Simulation summary

Cs3Bi2 (C2/c), Sn substituting for Bi, 12.5% Sn | rMS-RPBEl | mean density of states in a window of roughly ±0.4 eV centred on E$_{F}$: 0.883 states/eV per atom